DFT results

Calculations on PbGe2Si5 (I-42m, no. 121) with hybrid DFT (HSE06) (remark: without LO-TO splitting) yield a highest-frequency Γ mode without LO–TO splitting of 495 cm-1.
With DFT (LDA), we obtain for AsSb3Se4Te2 (R3m, no. 160) a volume per atom of 26 Å3/atom.
Calculations on CrBiO4 (C2/c) with r2SCAN+rVV10 yield a ΔHf of -1.7 eV atom⁻¹.
With DFT-PBEsol, we obtain for YRh4CuGa2 (P4/mmm, no. 123) a C33 of 258.9 GPa, a C44 of 74.51 GPa, a Hill-averaged Poisson ratio of 0.332, a polycrystalline longitudinal sound velocity of 5.222 km s⁻¹, a transverse wave speed cT in a polycrystalline solid of 2.620 km s⁻¹ and a Debye characteristic temperature from elastic data of 359.1 K.